Calculated properties

TiIr (P4/mmm), -2.4% axial strain in the [001] direction / hybrid DFT (HSE06) (remark: doubtful) / strain energy 6.627 meV/atom
rutile MgF2 (P42/mnm), +1% biaxial strain in the (110) plane / CHGNet 0.3.0 (machine-learned potential) / strain energy 1.333 meV/atom / average in-plane stress (tensile positive) 1.918 GPa
SnPbMg$_2$Se$_2$Te$_2$ (P3m1), (0001) plane strained biaxially by -3%, remaining dimensions unchanged / PET-OMAD-S (machine-learned potential) / strain energy 13.01 meV/atom / average in-plane stress (tensile positive) -2.355 GPa
In$_3$GaAs$_2$Sb$_2$ (Amm2), +1% (010) biaxial strain / N12 / strain energy 1.689 meV/atom / average in-plane stress (tensile positive) 0.937 GPa
V2NiAl2B2 (Cmmm), -3% biaxial strain in the (001) plane / DFT (r2SCAN) (remark: doubtful) / strain energy 24.50 meV/atom
V$_7$Rh (I4/mmm), (001) plane strained biaxially by -3%, remaining dimensions unchanged / rMS-RPBEl / strain energy 40.36 meV/atom / average in-plane stress (tensile positive) -17.32 GPa
Pd$_2$CuGa (P4/mmm), -0.8% (001) biaxial strain / PET-OMat-S (machine-learned potential) / strain energy 0.864 meV/atom / average in-plane stress (tensile positive) -1.194 GPa
Rh$_2$Pt$_5$ (C2/m), +2% [100] uniaxial strain, lateral dimensions fixed / PET-OMAD-S (machine-learned potential) / strain energy 6.694 meV/atom / axial stress under uniaxial loading (tensile positive) 7.213 GPa
Cd$_3$Zn$_4$SSe$_6$ (Cm), -0.75% axial strain in the [010] direction / PET-OMat-S (machine-learned potential) / strain energy 0.256 meV/atom / axial stress under uniaxial loading (tensile positive) -0.439 GPa
magnesium metagermanate (MgGeO$_3$) (R3), -2.4% (0001) biaxial strain / PET-OMAD-S+D3(BJ) (machine-learned potential) / strain energy 14.98 meV/atom / average in-plane stress (tensile positive) -10.79 GPa
Ba$_4$Hf$_3$O$_{10}$ (I4/mmm), -1% axial strain in the [001] direction / PET-OMAD-S (machine-learned potential) / strain energy 1.051 meV/atom / axial stress under uniaxial loading (tensile positive) -2.246 GPa
Bi2TeO6 (Cmce), -1% uniaxial strain along [010] / DFT (r2SCAN) / strain energy 0.578 meV/atom / axial stress under uniaxial loading (tensile positive) -1.167 GPa
Gd$_6$CoTe$_2$ (P$\bar{6}$2m), -2% axial strain in the [0001] direction / MACE-MPA-0 (machine-learned potential) / strain energy 2.512 meV/atom / axial stress under uniaxial loading (tensile positive) -1.502 GPa
Al3Sb2As (Cmcm), +2.4% uniaxial strain along [001] / PET-MAD-S 1.6 (machine-learned potential) / strain energy 2.606 meV/atom / axial stress under uniaxial loading (tensile positive) 1.633 GPa
Ti3Fe4Ga (P4/mmm), +3% biaxial strain in the (001) plane / TM / strain energy 27.29 meV/atom / average in-plane stress (tensile positive) 11.88 GPa
Ba$_2$ZnAsBi (P2$_1$/m), -3% (010) biaxial strain / DFT (PBEsol) / strain energy 10.58 meV/atom / average in-plane stress (tensile positive) -1.605 GPa
Ca2Ir4InGe3 (P-4m2), -3.6% uniaxial strain along [001], other dimensions held / HISS / strain energy 15.57 meV/atom / axial stress under uniaxial loading (tensile positive) -8.178 GPa
LaLuV2O8 (I-4m2), -2.4% biaxial strain in the (100) plane, other dimensions held / DFT (PBEsol) / strain energy 19.49 meV/atom / average in-plane stress (tensile positive) -9.570 GPa
Pt$_2$Pd$_3$Cu (P4/mmm), +1.6% axial strain in the [100] direction / EAM (force field) / strain energy 1.779 meV/atom / axial stress under uniaxial loading (tensile positive) 2.400 GPa
LiNbO3-type zinc metatitanate (R3c), +2.4% axial strain in the [0001] direction / DFT (r2SCAN) / strain energy 3.511 meV/atom / axial stress under uniaxial loading (tensile positive) 5.012 GPa
ZrIrCo$_4$ (F$\bar{4}$3m), +1.5% [001] uniaxial strain, lateral dimensions fixed / PET-OMat-S (machine-learned potential) / strain energy 2.584 meV/atom / axial stress under uniaxial loading (tensile positive) 4.160 GPa
InGaP$_2$ (P3m1), (0001) plane strained biaxially by -4.5%, remaining dimensions unchanged / GFN1-xTB (tight binding) / strain energy 56.21 meV/atom / average in-plane stress (tensile positive) -9.166 GPa
VRh$_3$ (Pm$\bar{3}$m), +0.8% (001) biaxial strain / PET-MAD-S 1.6 (machine-learned potential) / strain energy 1.966 meV/atom / average in-plane stress (tensile positive) 2.962 GPa
NbTa$_3$Co$_7$Cu (P3m1), under +4.5% shear between [1$\bar{1}$00] and [0001] / MACE-MPA-0 (machine-learned potential) / strain energy 3.350 meV/atom / σ$_{shear}$ 1.873 GPa